{"formula": "F4 Si1", "sg": "No. 217", "case": "at 4 GPa", "xc": "PET-OMat-S+D3(BJ) (machine-learned potential)", "lowest zone-center optical phonon frequency (negative if imaginary) [cm^-1]": 178.4}
{"formula": "Au1 Mo1 Ta2", "sg": "No. 225", "xc": "DFT (LDA)", "lowest zone-center optical phonon frequency (negative if imaginary) [cm^-1]": 118.4}